Calculated properties

| Crystal | Space group | Functional | Remark | Result |
|---|---|---|---|---|
| Pt5Cu | P-62m | MEAM (force field) | without LO-TO splitting | top optical phonon 182 cm-1 |
| RbVCl6 | C2/m | r²SCAN | doubtful | hole mass (harmonic mean over directions) 3.286 m_e |
| SrMoNO2 | P4/mmm | SOGGA | - | energy of formation -1.9 eV/atom |
| ZrRe2Pd9 | P4/mmm | PBEsol | - | density 13.19 g/cm³; mean distance to the nearest neighbour 2.737 Å; lattice constant a 3.907 Å; lattice constant c 11.72 Å; mean distance from the Re site to its 12 nearest neighbours 2.749 Å |